Computed values

| compound | space group | case | method | result |
|---|---|---|---|---|
| CrTi2NbN4 | No. 160 | neutral interstitial N, 32-atom cell | PBEsol | N(E) within ~0.4 eV of EF 0.452 states/eV per atom; spin polarization around the Fermi energy 5.45 %; largest atomic spin magnetic moment 1.887 μB |
| (010) Rb2Cu2ZrS4 surface | No. 12 | 7.6 Å film | LDA | electron affinity χ 3.01 eV |
| Ba2As | No. 62 | As-site Si, 1 in 8 | HISS | N(E) within ~0.4 eV of EF 0.589 states/eV per atom |
| cesium hexafluoroplatinate(IV) | No. 164 | (11-20)-oriented surface, 6.2 Å film | PBEsol | IP 5.79 eV |